Simulation summary

At the r2SCAN+SOC level, the (010) surface of WMoGe4 (space group Cmmm) (thickness t = 12.3 Å) shows a work function of 4.52 eV.
At the r2SCAN+rVV10 level, a chlorine-for-sulfur substitution (next to 2 Mo and 1 Nb) in NbMo3S3Se5 (space group Cm) (substitution level 1/6) shows a density of states within about 0.4 eV of the Fermi level of 0.200 states/eV per atom.
At the HSE06 level, Pb2MgF6 (space group Fmmm) shows a density of 7.437 g/cm³, a mean distance to the nearest neighbour of 2.197 Å and a mean distance from Pb to its 12 nearest neighbours of 2.824 Å.
According to SevenNet-0+D3(BJ) (machine-learned potential), a sulfur-for-oxygen substitution (2-fold site) in In2Ti2O7 (space group C2/m) (substitution level 1/21) has a substitution energy of 3.14 eV.
According to HISS, a film with its surfaces parallel to the (010) planes of IrAsTe (roughly 12 Å in thickness, outermost Te sites occupied by Se) has an electron affinity of 4.30 eV.
At the r²SCAN level, a germanium-for-aluminum substitution in Ni2CuAl (space group I4/mmm) (substitution level 1/8) shows a lattice constant a of 3.724 Å, a lattice constant c of 6.499 Å, a mean distance from the doped site to its 12 nearest neighbours of 2.521 Å and a change in volume per atom of 0.130 %.
According to HISS, the (010) surface of NbCoP (space group Pnma) (7.1 Å film) (remark: doubtful: the gap is so narrow that the bands may be crossed or inverted) has a calculated band gap of 0.05 eV.
According to r²SCAN, YZnGa2 (space group P4/mmm) has a density of states within about 0.4 eV of the Fermi level of 0.319 states/eV per atom.
At the r²SCAN level, Al3B2As5 (space group I-4m2) shows a lattice constant a of 3.728 Å, a lattice constant c of 27.31 Å, a density of 4.176 g/cm³, a mean distance to the nearest neighbour of 2.291 Å and a shortest distance between two atoms of 2.183 Å.
At the AM05 level, Ca2Au2Cu (space group Immm) (remark: doubtful: it relaxed to a cell whose proportions differ from the given one's by over 8%) shows an energy of formation of -0.49 eV per atom.
According to PET-MAD-S 1.6 (machine-learned potential), a neutral bismuth-on-palladium antisite defect (site 1 of 4) in HfPd9Bi2 (space group P4/mmm) (supercell size: 24 atoms, reference: pure elements) has a defect formation energy of 2.41 eV.
According to HSE06, Te substituting for P in a sheet of P (1 in 48) has a substitution energy of 1.64 eV.
At the optB88-vdW level, Ge substituting for Si in BaSi2 (space group P4332) (1 in 32) (remark: doubtful: it includes the strain energy of another functional's geometry) shows a substitution energy of -0.19 eV.
At the HSE06 level, the neutral aluminum vacancy in V2AlN (space group P63/mmc) (32-atom simulation cell) shows a density of states within about 0.4 eV of the Fermi level of 0.473 states/eV per atom.
At the PET-OMAD-S (machine-learned potential) level, a palladium-for-gold substitution in Mg2Y3Au2AgIn (space group Cm) (substitution level 1/6) shows a substitution energy of 0.07 eV.
According to r²SCAN, the (11-20) surface of B5SbAs4 (space group R3m) (6.9 Å film) has an ionization potential of 5.31 eV.
At the vdW-DF-C09 level, the (110) surface of Ti4MoCo3 (space group P4/mmm) (thickness t = 4.3 Å) shows a work function of 3.91 eV.
At the mTASK level, the (010) surface of Sc6O5 (space group C2/m) (thickness t = 9.4 Å) shows a density of states within about 0.2 eV of the Fermi level of 0.513 states/eV per atom.
According to r²SCAN, a silicon-for-antimony substitution in Mg2RhNiSb2 (space group C2/c) (substitution level 1/8) has a density of states within about 0.4 eV of the Fermi level of 0.535 states/eV per atom.
At the r²SCAN level, Sc3Pd7 (space group C2/m) shows a shortest distance between two atoms of 2.674 Å.
According to WC, LaY5As6 (space group C2/m) (remark: doubtful: it includes the strain energy of another functional's geometry) has an energy of formation of -1.62 eV per atom.
According to optB86b-vdW, NaICl2 (space group P63/mmc) has a mean electron mass of 0.58 electron masses.
According to HSE06, the (11-20) surface of Ti4InGeC2 (space group P-6m2) (thickness t = 7.7 Å) (remark: doubtful: it includes the strain energy of another functional's geometry) has a surface energy of 2.42 J/m².
At the vdW-DF3-opt2 level, the (100) surface of NbCu2 (space group I4/mmm) (thickness t = 5.4 Å) shows a work function of 4.58 eV.
At the r²SCAN level, a tellurium-for-arsenic substitution (site 1 of 3) in Ga5PAs3Sb (space group R3m) (substitution level 1/12) (remark: doubtful) shows a substitution energy of 0.99 eV.
At the HISS level, the (010) surface of V4Ni2P3 (space group Amm2) (15.7 Å film) (remark: doubtful: it includes the strain energy of another functional's geometry) shows a surface energy of 2.12 J/m².
At the rVV10 level, the (11-20) surface of SrSnTeO6 (space group P312) (10.7 Å film) shows an electron affinity of 5.14 eV.
At the r2SCAN+SOC level, the (100) surface of Sc2RuZn4 (space group P4/nmm) (thickness t = 6.7 Å) shows a work function of 4.06 eV.
At the LDA level, the (11-20) surface of CsTlZn2Sb2 (space group P-3m1) (thickness t = 4.5 Å) shows an electron affinity of 2.75 eV.
According to r²SCAN, the neutral silver vacancy in Sr3Ag2Ga7 (space group C2/m) (supercell size: 36 atoms, reference: pure elements) has a defect formation energy of 0.50 eV.
At the LDA level, Cu3Ga (space group Pm-3m) shows a density of states within about 0.4 eV of the Fermi level of 0.300 states/eV per atom.
At the HSE12s+SOC level, the (001) surface of CoNiInSb (space group P21) (15.3 Å film) shows a work function of 4.12 eV.